Within HSE06 hybrid DFT, Cl substituting for O adjacent to Mg substituting for Zr (Cl_{O}–Mg_{Zr}) in monoclinic ZrO2 (P2_1/c) (charge 0, spin 1/2, on the O site with 3 Zr at a mean 2.09 Å, about C1 symmetry, nucleus: Zr with 6 O at 2.05 to 2.25 Å and 1 Cl at 2.67 Å, 5.1 Å from the atom with the most spin) (remark: this charge is never the stable one; the isotropic part is numerically unsure by about 3 MHz; the isotropic part lacks core polarization) is found to have a ⁹¹Zr principal hyperfine coupling constant of smallest magnitude of -1.06 MHz, a ⁹¹Zr principal hyperfine coupling constant of intermediate magnitude of -1.19 MHz and a ⁹¹Zr hyperfine interaction tensor eigenvalue of greatest magnitude of -6.36 MHz.